Computed values

Within rVV10, Mo3PtTe5Se3 in Pm, #6 (remark: doubtful: the cell and its end members may not have kept one structure) is found to have an energy of mixing ΔE_mix (reference states: PtMo3Te8 and PtMo3Se8, both in space group Pmm2) of 3.736 meV per atom.